Computed values

B2 CoGa in Pm-3m | DFT-r2SCAN | intraband plasma frequency 4.61 eV | rms Fermi velocity ⟨v_F²⟩^(1/2) 5.49 ×10⁵ m/s | ρ·λ 13.4 ×10⁻¹⁶ Ω m²
KUNbO6 in Pnma | DFT-HSE06 | calculated energy gap 3.92 eV
CdSb2 in P4_32_12 | r2SCAN+rVV10 | in-plane (ab) hole effective mass 0.65 m0 | mh* (∥ c) 0.37 m0
CsNp(PO4)2 in P-3 | DFT-r2SCAN | volume magnetization μ0M 0.11 T
Ir3CuGa4 in I4/mmm | DFT-r2SCAN | average volume per atom 13.8 Å3/atom
LaInSnBi in Pmmm | r2SCAN+rVV10 | In 5p electron count per atom (filled states) 1.7 | Sn 5s electron count per atom (filled states) 1.5 | band center ε_5s − EF of occupied Sn states -7.01 eV | Sn 5p electron count per atom (filled states) 2.4 | band center ε_5p − EF of occupied Sn states -2.53 eV | Bi 6s electron count per atom (filled states) 1.7
Ba2Mn2Sb2O in P6_3/mmc | r2SCAN+rVV10 | electron eff. mass (ab plane) 0.39 m0 | me* along c 1.1 m0
Ni5CoBr12 in C2/m | r2SCAN+U+rVV10 | a-axis electron effective mass 3.3 m0 | electron effective mass along b 3.3 m0
CaAgScTe3 in P21/m | r2SCAN+rVV10 | calculated lowest direct bandgap including spin-orbit interaction 0.51 eV
ordered Ba1.5Ca0.5GeO4 in P-3m1 | r2SCAN + SOC | r²SCAN bandgap including SOC 5.05 eV
Ti17O24N6 in C2 | r2SCAN+U | hole mass along the a-axis 3.9 m0 | m*h,b 22 m0
Ti4Ta2In3N3 in C2/c | DFT-r2SCAN | mean Bader charge on titanium atoms 1.40 e | mean Bader charge on tantalum atoms 1.08 e | mean Bader charge on indium atoms -0.69 e | mean Bader charge on nitrogen atoms -1.90 e
Na2Be2Si3O9 in Pnma | DFT-r2SCAN | electron band mass 0.52 m0
Sr2NiPd4Ga3 in P-4m2 | DFT-r2SCAN | Re(ε) at 633 nm -10 | imaginary relative permittivity (2nk) at 633 nm 14
Rh2HfSn in Fm-3m | DFT-r2SCAN | distance between the nearest rhodium and hafnium atoms 2.79 angstrom | distance between the nearest rhodium and tin atoms 2.79 angstrom
Sc4NiAu2Zn in R-3m | DFT-r2SCAN | calculated E_gap with SO coupling 0.00 eV
ScZr2Ag in P4mm | DFT-r2SCAN | shear modulus μ 40.0 GPa | Young's modulus E 104 GPa | transverse contraction ratio 0.30 | crystal density 6.37 g/cm³ | bulk modulus B 87.2 GPa | universal anisotropy index A^U 1.1
Dion–Jacobson layered perovskite CsBiNb2O7 | DFT-r2SCAN | absolute value of the nuclear quadrupole coupling constant of bismuth 361 MHz | highest NQR transition frequency for Bi 55.4 MHz | electric field gradient (EFG) Vzz at niobium nuclei 3.36 ×10²¹ V/m² | asymmetry parameter η of the Nb EFG tensor 0.45 | absolute value of the nuclear quadrupole coupling constant of niobium 26.0 MHz | highest NQR transition frequency for Nb 4.26 MHz
Er5Ir4Si10 in P4/mbm | DFT-r2SCAN | average volume per atom 17.5 Å3/atom
Y4PtAl in F-43m | DFT-r2SCAN | color coordinate L* 79 | redness (a*) -4 | CIELAB b* (+ yellow, − blue) -1 | C*ab 4
C14H15N5S in P-1 | r2SCAN+rVV10 | E_above_hull 232 meV/atom | cohesive energy (E_coh) 4.84 eV/atom | crystal density 1.46 g/cm³
MnHfSb2O8 in Cmmm | r2SCAN+U | elastic constant C11 472 GPa | elastic constant C12 23.9 GPa | elastic constant C13 154 GPa | elastic constant C22 321 GPa | elastic constant C23 107 GPa | elastic constant C33 398 GPa
Sr2MgPt4Sb3 in P-4m2 | DFT-r2SCAN | mean Sr Bader volume 19.0 Å³ | mean Mg Bader volume 6.6 Å³ | mean Pt Bader volume 28.1 Å³ | mean Sb Bader volume 23.3 Å³
ScTi3Ga3 in P6_3/m | DFT-r2SCAN | Ga 4p electron count per atom (filled states) 2.4 | band center ε_4p − EF of occupied Ga states -2.91 eV
La3SnN in P6_3/mmc | r2SCAN+rVV10 | net spin magnetisation including spin-orbit coupling 1.07 μB per formula unit
Mg2CrO2(BO3) in Pbam | r2SCAN+U | mh* (∥ c) 1.8 m0
EuZrF7 in P21 | DFT-HSE06 | calculated energy gap 5.11 eV
Rb2KPuCl6 in P2_1/c | r2SCAN+U | E_above_hull 15 meV/atom | crystal density 3.26 g/cm³
SrCm2F8 in C2/m | DFT-r2SCAN | CB1–CB2 separation within the CBM spin channel 0.00 eV | effective hole mass 28 m0 | hole DOS mass mdh 21 m0 | Nv at room temperature 2.4e+21 per cm³ | energy offset ΔE to the next same-spin valence band 0.00 eV
NaZn2GaBr6 in C2/c | r2SCAN+rVV10 | E_above_hull 71 meV/atom | cohesive energy (E_coh) 2.67 eV/atom | crystal density 3.90 g/cm³
Y3Mg3Rh2Au in P-62m | DFT-r2SCAN | imaginary dielectric function ε2 (interband only) at 0.5 eV 85 | imaginary dielectric function ε2 (interband only) at 0.75 eV 52 | imaginary dielectric function ε2 (interband only) at 1 eV 39 | imaginary dielectric function ε2 (interband only) at 1.25 eV 39 | imaginary dielectric function ε2 (interband only) at 1.5 eV 23 | imaginary dielectric function ε2 (interband only) at 2 eV 21
K3Sc3HfS8 in R-3m | DFT-r2SCAN | K 3p electron count per atom (filled states) 6.0 | VBM-referenced center of mass of the occupied K 3p partial DOS -13.27 eV | Sc 3d electron count per atom (filled states) 1.6 | Hf 5d electron count per atom (filled states) 2.5 | S 3p electron count per atom (filled states) 4.9 | VBM-referenced center of mass of the occupied S 3p partial DOS -1.97 eV